Formula; Symmetry; Case; Functional; Remark; Surface energy γ [J/m²]
ZrRhGa; P-62m; (10-10) slab, d_slab = 6.2 Å; HSE06 hybrid DFT; doubtful: it includes the strain energy of another functional's geometry; 2.18
CaAl2Te4; P4/nbm; (100) slab, d_slab = 8.0 Å; PET-OMat-S (machine-learned potential); -; 0.09
Ag3ZnIn3; P63/mmc; (0001) slab, d_slab = 4.5 Å; DFT (PBEsol); -; 0.82
ScZr2Ni2; P4/mbm; (100) surface, 3.6 Å film; r2SCAN+rVV10; -; 2.09